{"formula": "WInAl2", "sg": "I4/mmm", "xc": "r²SCAN", "DOS within ~0.2 eV of E_F [states/eV per atom]": 0.737, "average v_F [10⁵ m/s]": 2.713}
{"formula": "BaPtAs", "sg": "P-6m2", "xc": "HSE", "DOS within ~0.2 eV of E_F [states/eV per atom]": 0.447, "average v_F [10⁵ m/s]": 6.248}
{"formula": "TiVCN", "sg": "P4mm", "xc": "revTPSS", "DOS within ~0.2 eV of E_F [states/eV per atom]": 0.545}
{"formula": "Zr2CS", "sg": "R3m", "xc": "SCAN", "remark": "doubtful: the average over energy may be far from the value at the Fermi level itself, and can even change the other way", "DOS within ~0.2 eV of E_F [states/eV per atom]": 0.115}
{"formula": "Rh4ZrMg2Ge", "sg": "P4/mmm", "xc": "rVV10", "DOS within ~0.2 eV of E_F [states/eV per atom]": 0.288}
{"formula": "Cr3Ge", "sg": "Pm-3n", "case": "-1.5% biaxial strain in the (111) plane", "xc": "WC", "DOS within ~0.2 eV of E_F [states/eV per atom]": 0.748}
{"formula": "NiCu4Sn", "sg": "F-43m", "xc": "MS1", "DOS within ~0.2 eV of E_F [states/eV per atom]": 0.566}
{"formula": "ScAgGaSn", "sg": "Pmmm", "xc": "HSE", "DOS within ~0.2 eV of E_F [states/eV per atom]": 0.305, "average v_F [10⁵ m/s]": 8.500, "G_Hill [GPa]": 38.26, "aggregate Young's modulus Y (VRH) [GPa]": 98.99, "isotropic Poisson ratio (VRH)": 0.294, "longitudinal wave speed c_L in a polycrystal [km s⁻¹]": 4.259}
{"formula": "NiLaAs", "sg": "I4_1md", "xc": "LDA", "DOS within ~0.2 eV of E_F [states/eV per atom]": 0.536}
{"formula": "HfFe4Pd", "sg": "F-43m", "xc": "r²SCAN", "DOS within ~0.2 eV of E_F [states/eV per atom]": 0.737, "spin polarization ratio near the Fermi energy [%]": -67.12, "largest atomic spin magnetic moment [μ_B]": 2.635}
{"formula": "SnInRu2", "sg": "P4/mmm", "xc": "LDA", "DOS within ~0.2 eV of E_F [states/eV per atom]": 0.492}
{"formula": "PtTiZr2Si4", "sg": "Pm", "xc": "AM05", "remark": "doubtful: the average over energy may be far from the value at the Fermi level itself, and can even change the other way", "DOS within ~0.2 eV of E_F [states/eV per atom]": 0.423}